## α-quartz SiO2(0001) with 9.7 geminal silanols per nm², etch step (*O)2Si(OH)2 + H3PO4(g) → (*O)Si(OH)2(OPO(OH)2) + *OH (H3PO4 breaking the Si-O back bond), 1.44 nm² cell
HSE06-D3(BJ)//r2SCAN+rVV10 results
remark: not checked against measurements
pre-reaction adsorption energy (negative = favorable): -1.03 eV
reaction energy from separated reactants to product: 0.07 eV
reaction energy ΔE at the best site identified (product minus isolated reactants): -0.46 eV

## otherwise H-saturated Si(001)(2×1), reaction GeCl4(g) → GeCl3* + Cl* (dissociative adsorption) at the two atoms of one dimer (bare Si and bare Si), 2.36 nm² cell
rev-vdW-DF2//r2SCAN+rVV10 results
remark: not checked against measurements
adsorption energy prior to reaction, negative for binding: -0.41 eV
reaction energy relative to the separated reactants: -3.15 eV